{"formula": "TiHf3N4 (100)", "sg": "Pm-3m", "xc": "DFT (r2SCAN)", "surface energy [J/m2]": 1.62}
{"formula": "Bi2Ba4Te (100)", "sg": "I-42d", "xc": "r²SCAN+rVV10", "surface energy [J/m2]": 0.59}